We ran HSE06 on SiC in P63/mmc and found that its theoretical lowest direct bandgap is 1.819 eV. Experiment gives SiC (3C, F-43m) a smallest direct gap of 6.0 eV (298 K).